According to r2SCAN, M'-LuTaO4 (P2/c, #13) (remark: without LO-TO splitting) has a highest-frequency Γ mode without LO–TO splitting of 821 cm-1.
At the r2SCAN level, As1 O5 Ta1 (Pca21, #29) (remark: without LO-TO splitting) shows a highest-frequency Γ mode without LO–TO splitting of 1058 cm-1.
According to r2SCAN, InO(OH) (Pmn21) (remark: without LO-TO splitting) has a highest-frequency Γ mode without LO–TO splitting of 2665 cm-1.
According to r2SCAN, LiPbF3 (Pm-3m) (remark: without LO-TO splitting) has a highest-frequency Γ mode without LO–TO splitting of 457 cm-1.